DFT (r2SCAN) run on La2O2Se (I4/mmm) finished: ab-plane effective electron mass = 0.74 m₀, electron effective mass along c = 23 m₀